| crystal | space group | system | theory | remark | workfunction [eV] |
|---|---|---|---|---|---|
| RhNi2Zn3(101) slab | P4/mmm, #123 | 8.3 Å slab | AM05 | - | 3.97 |
| WMo | - | film, in (100) orientation,, ≈8 Å thick, Mo → Ru substitution at the outermost Mo sites | TASK | - | 3.41 |
| LaY2ScIn4(10-10) slab | R-3m, #166 | 7.6 Å slab | HSE06 | - | 3.23 |
| RuB(10-10) slab | P63/mmc, #194 | 7.4 Å slab | PBEsol | - | 5.17 |
| HfTaSe2Te2 | C2/m | sheet, 2 layers | optB88-vdW | - | 4.56 |
| V4CrIr5(101) slab | P4/mmm, #123 | 10.7 Å slab | r2SCAN-L | - | 4.40 |
| Mg8Ag6Sn | - | film, in (10-11) orientation,, thickness ≈ 13 Å, indices referred to the ordered cell, Li substituted for the outermost Ag | HSE12s | - | 3.54 |
| CaCuAl(100) slab | Pnma, #62 | 3.5 Å slab | WC | - | 2.66 |
| La2Pd6P | - | film, in (0001) orientation,, thickness ≈ 11 Å, indices referred to the ordered cell, Cu substituted for the outermost Pd | WC | - | 3.62 |
| BaGeAs(11-20) slab | P-6m2, #187 | 13.7 Å slab | LDA | - | 3.50 |
| Ta3Cr(110) slab | P4/mmm, #123 | 8.9 Å slab | r2SCAN | - | 4.70 |
| ScZrTi2P2(100) slab | I4mm, #107 | 3.7 Å slab | HSE12s | - | 3.59 |
| MgPd7Sb2As2(100) slab | C2/m, #12 | 8.1 Å slab | HSE06 | - | 4.51 |
| TaPd5Zn4 | P4/mmm | (110) surface, 4.0 Å film | HSE06 | - | 4.36 |
| Hf4TiSSe9 | - | V_Hf (q = 0) defect (site 1 of 4) in a sheet, supercell size: 30 atoms | HSE06 | doubtful | 6.28 |
| NiAu3(110) slab | P4/mmm, #123 | 8.2 Å slab | HSE06 | - | 5.07 |